Computed values

At the r2SCAN with HSE06 band edges level, a Vac_Sr center in double perovskite O6SbScSr2 (space group P21/c, No. 14) (at the allowed chemical potentials that minimize its formation energy) shows a formation energy with Fermi level in mid gap of 0.31 eV.

At the DFT-HSE06 level, a Mg_Cu center in AlCuSTe (space group Cc, No. 9) shows a transition level above valence band (+1/-1) of 2.08 eV and a transition level below conduction band (+1/-1) of 0.40 eV.

According to r2SCAN with HSE06 band edges, an As_P center in chalcopyrite GaAs0.5P0.5 (at the allowed chemical potentials that minimize its formation energy) has a formation energy with Fermi level in mid gap of 0.06 eV.

According to r2SCAN with HSE06 band edges, Zr on Y's site in Y3Cu3Sb4 (space group I-43d) has a transition level above valence band (+1/0) of 0.62 eV and a transition level below conduction band (+1/0) of 0.01 eV.

At the r2SCAN+rVV10 level, the HgSeSn (010) surface (space group Cmme, No. 67) (SnSe termination above Hg) shows a work function of 4.19 eV.

At the PBE0 level, P on Si's site next to Y on Hf's site in HfSiO4 (space group I41/amd) (remark: some electrons of P_Si–Y_Hf(-4) may be the host's own; P_Si–Y_Hf(-4) may not be converged) shows a transition level above valence band (-2/-4) of 7.20 eV.

Experiment gives FLaO (phase not stated) a density of 6.02 g/cm³. According to DFT-r2SCAN, tetragonal FLaO has an energy above hull of 0.0 meV/atom, a cohesive energy of 6.71 eV/atom and a density of 5.97 g/cm³.

According to r2SCAN with HSE06 band edges, a Vac_Se center in Ga5P3Se3 (space group Pmm2, No. 25) (site 1b, x/a = 0, y/b = 0.5, z/c = 0.26) has a transition level above valence band (0/-1) of 0.97 eV, a transition level below conduction band (0/-1) of 0.62 eV, a transition level above valence band (-1/-2) of 1.42 eV and a transition level below conduction band (-1/-2) of 0.17 eV.